compound & space group & system & theory & result \\
\hline
TaAuAl & I4mm, no. 107 & - & HSE12s & mean density of states in a window of roughly ±0.2 eV centred on E_F 0.439 states/eV per atom; average Fermi velocity 4.756 10⁵ m/s \\
Ca2Pd4SiGeBi2 & Amm2, no. 38 & - & vdW-DF-cx & mean density of states in a window of roughly ±0.2 eV centred on E_F 0.479 states/eV per atom \\
V2ZrS5Te & P3m1 & - & r²SCAN+D3(BJ) & mean density of states in a window of roughly ±0.2 eV centred on E_F 0.228 states/eV per atom; spin polarization near the Fermi level 41.84 %; maximum local spin moment 1.198 μB \\
Ti3Zr & Cmmm, no. 65 & with the lattice vectors of Sc3Zr & DFT (PBEsol) & mean density of states in a window of roughly ±0.2 eV centred on E_F 2.224 states/eV per atom; average Fermi velocity 2.560 10⁵ m/s; maximum local spin moment 0.000 μB \\